Calculated properties

r2SCAN meta-GGA gives a Ga atom (bonded to 4 O at 1.81 to 1.97 Å) in low-density amorphous InGaZnO4 (4.75 g/cm³) (defect-free quenched configuration #7) (remark: such values missed their lab check; a learned potential made the glass) a ⁷¹Ga C_Q of 48.0 MHz and an EFG tensor asymmetry of 0.67.